Simulation summary

Experiment gives Si0.5Ge0.5 (alloy, amorphous) an optical gap of 1.45 eV (film, hydrogenated a-Si,Ge:H, about 50 at.% Ge, glow discharge, Tauc plot). We ran GGA-PBE on GeSi (space group P-3m1, trigonal) (+1.5% biaxial strain in the (0001) plane) and found that its calculated band gap is 0.0 eV.